First-principles data

Crystal	System	Theory	Remark	Result
bare Cu(100)	ordered monolayer of the phosphonic acid C10H6F17O3P (R-PO(OH)2 → RPO3H* + ½ H2, R = 1H,1H,2H,2H-perfluorodecyl), 3.16 molecules per nm², 1 per cell	optB88-vdW on rev-vdW-DF2 geometries	this kind of calculation missed its lab check; such changes were mostly too negative; noisy by about 0.05 eV	ΔWF upon coating 0.28 eV
hydroxylated α-Al<sub>2</sub>O<sub>3</sub>(0001) (15.3 bridging OH/nm²)	ordered monolayer of the aminosilane C14H16F17NSi (O-H* + R-SiMe2(NMe2) → O-SiMe2R* + HNMe2, R = 1H,1H,2H,2H-perfluorodecyl), 2.04 molecules per nm², 2 per cell	r²SCAN+rVV10 on rev-vdW-DF2 geometries	this kind of calculation missed its lab check; such changes were mostly too negative	ΔΦ (vacuum level shift, no band bending) 1.05 eV
bare W(110) surface	ordered monolayer of the amine C18H39N (R-NH2 → RNH2*, R = octadecyl), 3.54 molecules per nm², 1 per cell	optB88-vdW on rev-vdW-DF2 geometries	this kind of calculation missed its lab check; such changes were mostly too negative; noisy by about 0.05 eV	ΔWF upon coating -2.59 eV
bare Cu2O(111)	ordered monolayer of the thiol C4H10S (R-SH → RS* + H*, R = butyl, H* on a surface anion), 3.23 molecules per nm², 1 per cell	rev-vdW-DF2	this kind of calculation missed its lab check; such changes were mostly too negative; a non-stoichiometric surface may be more stable; includes a rearrangement of the surface	ΔΦ (vacuum level shift, no band bending) -1.35 eV
bare Mo(110) surface	ordered monolayer of the amine C12H27N (R-NH2 → RNH2*, R = dodecyl), 3.58 molecules per nm², 1 per cell	r²SCAN+rVV10 on rev-vdW-DF2 geometries	this kind of calculation missed its lab check; such changes were mostly too negative	ΔWF upon coating -2.43 eV
bare m-HfO<sub>2</sub>(-111) surface	ordered monolayer of the thiol C18H38S (R-SH → RS* + H*, R = octadecyl, H* on a surface anion), 4.58 molecules per nm², 2 per cell	optB88-vdW on rev-vdW-DF2 geometries	this kind of calculation missed its lab check; such changes were mostly too negative; protons moved, so the layer isn't quite the equation's product	ΔΦ (vacuum level shift, no band bending) -0.66 eV
(0001) face of α-quartz (SiO<sub>2</sub>) carrying 9.7 geminal silanol groups per square nanometre	ordered monolayer of the aminosilane C16H37NSi (O-H* + R-SiMe2(NMe2) → O-SiMe2R* + HNMe2, R = dodecyl), 3.25 molecules per nm², 2 per cell	BEEF-vdW on rev-vdW-DF2 geometries	this kind of calculation missed its lab check; such changes were mostly too negative	ΔΦ (vacuum level shift, no band bending) -1.35 eV
bare Co(0001)	ordered monolayer of the sulfonic acid C8H18O3S (R-SO3H → RSO3* + ½ H2, R = octyl), 3.17 molecules per nm², 1 per cell	optB88-vdW on rev-vdW-DF2 geometries	this kind of calculation missed its lab check; such changes were mostly too negative; noisy by about 0.05 eV	ΔWF upon coating 0.05 eV
bare Ru(0001) surface	ordered monolayer of the phosphonic acid C11H25O3P (R-PO(OH)2 → RPO3H* + ½ H2, R = undecyl), 3.97 molecules per nm², 1 per cell	r²SCAN+rVV10 on rev-vdW-DF2 geometries	this kind of calculation missed its lab check; such changes were mostly too negative	ΔWF upon coating -2.49 eV
bare m-WO<sub>3</sub>(001) surface	ordered monolayer of the alcohol C4H10O (R-OH → RO* + H*, R = butyl, H* on a surface anion), 1.84 molecules per nm², 1 per cell	rev-vdW-DF2	this kind of calculation missed its lab check; such changes were mostly too negative; protons moved, so the layer isn't quite the equation's product	ΔΦ (vacuum level shift, no band bending) -1.28 eV
bare Ta(110)	ordered monolayer of the phosphonic acid C8H19O3P (R-PO(OH)2 → RPO3H* + ½ H2, R = octyl), 5.21 molecules per nm², 2 per cell	BEEF-vdW on rev-vdW-DF2 geometries	this kind of calculation missed its lab check; such changes were mostly too negative	ΔWF upon coating -2.56 eV